Calculated properties

LDA run on Co4NiGe in P-6m2 finished: density of states within about 0.2 eV of the Fermi level = 1.394 states/eV per atom, spin polarisation near the Fermi level = -66.52 %, largest spin moment on one atom = 1.351 μB
PBE run on PtCoSi2 in Pmc21, No. 26, -1.2% uniaxial deformation along [100] finished: density of states within about 0.2 eV of the Fermi level = 0.261 states/eV per atom, energy relative to the unstrained cell = 0.931 meV/atom, uniaxial stress, positive in tension = -1.406 GPa
LDA (VWN) run on LiFeP in P4/nmm, +3% uniaxial strain along [001], other dimensions held finished: density of states within about 0.2 eV of the Fermi level = 0.508 states/eV per atom
WC run on ordered Ru2As0.5P0.5 in P4mm, No. 99 finished: density of states within about 0.2 eV of the Fermi level = 1.123 states/eV per atom
PBE run on ordered W3Ga0.5Al0.5 in Pm-3, No. 200 finished: density of states within about 0.2 eV of the Fermi level = 0.392 states/eV per atom
WC run on VW2CN2 in P3m1 finished: density of states within about 0.2 eV of the Fermi level = 0.341 states/eV per atom
PBEsol run on Re2SSe3, sheet, on the lattice of W2SSe3 finished: density of states within about 0.2 eV of the Fermi level = 0.347 states/eV per atom
AM05 run on L11 PtPd finished: density of states within about 0.2 eV of the Fermi level = 1.961 states/eV per atom, mean Fermi velocity = 3.303 10⁵ m/s
LDA run on Ir4Ni2Ge3 in Amm2 finished: density of states within about 0.2 eV of the Fermi level = 0.725 states/eV per atom
r2SCAN+rVV10 run on WPtSe4 in P2/m, No. 10, at p = 1.5 GPa finished: density of states within about 0.2 eV of the Fermi level = 0.515 states/eV per atom
PBE run on CrFeCuIn in P4mm, No. 99, at p = 2 GPa (remark: not the ground state) finished: density of states within about 0.2 eV of the Fermi level = 0.861 states/eV per atom, mean Fermi velocity = 2.055 10⁵ m/s, spin polarisation near the Fermi level = -38.51 %, largest spin moment on one atom = 2.957 μB
revTPSS run on TaSbSe5 in I4mm, No. 107 finished: density of states within about 0.2 eV of the Fermi level = 0.449 states/eV per atom